Simulation summary

Calculations on trigonal CsBaLaCl6 (space group #163) with DFT-HSE06 yield a calculated band gap of 6.76 eV.
Calculations on monoclinic CuCrTiS4 (space group #3) with DFT-HSE06 yield a calculated band gap of 1.01 eV.
With DFT-r2SCAN, we obtain for cubic Cs2PbCdF6 (space group #225) a calculated band gap of 4.32 eV.
Calculations on monoclinic Y3PdTe2 (space group #12) with DFT-HSE06 yield a calculated band gap of 0.00 eV.
With DFT-HSE06, we obtain for rhombohedral TaMo2Se4S2 (space group #160) a calculated band gap of 0.00 eV.
With DFT-HSE06, we obtain for Cs2NaCrCl6 (space group P-3m1) a calculated band gap of 4.20 eV.
With DFT-r2SCAN, we obtain for tetragonal Cu4NiSe4 (space group #121) a calculated band gap of 0.00 eV.
Calculations on monoclinic AlTe2 (space group #12) with DFT-HSE06 yield a calculated band gap of 0.86 eV.
Calculations on orthorhombic In2SnS4 (space group #62) with DFT-HSE06 yield a calculated band gap of 1.34 eV.
Calculations on tetragonal RbLuSe4 (space group #125) with DFT-HSE06 yield a calculated band gap of 1.13 eV.
With DFT-HSE06, we obtain for C14H14Cl2N4O4 (space group P21/c) a calculated band gap of 2.97 eV.
With DFT-HSE06, we obtain for SrCa7Mn5Ti3O24 (space group Cm) a calculated band gap of 1.96 eV.
With DFT-HSE06, we obtain for orthorhombic rhodium orthovanadate (RhVO4) (space group #65) a calculated band gap of 0.00 eV.
With DFT-HSE06, we obtain for orthorhombic Ca3MoN4 (space group #62) a calculated band gap of 2.93 eV.
Calculations on tetragonal gallium bismide (GaBi) (space group #129) with DFT-HSE06 yield a calculated band gap of 0.00 eV.
With DFT-HSE06, we obtain for monoclinic Sm2TmIn3Te6 (space group #12) (remark: 4f levels left out) a calculated band gap of 0.15 eV.